Computed values

Within r²SCAN on HSE06 geometries, Al on B's site next to B on N's site in h-BN [P63/mmc] (at the measured lattice, charge -1, spin 1/2, about Cs symmetry, nucleus: B with 3 B at 1.62 to 1.82 Å and 1 Al at 1.91 Å, part of the defect and with the most spin) (remark: in a test radical the isotropic part was over 25% off the all-electron value) is found to have a ¹¹B Fermi contact term A_iso of 187 MHz and a dipolar hyperfine coupling T of ¹¹B (A∥ = a_iso + 2T) of 33.0 MHz.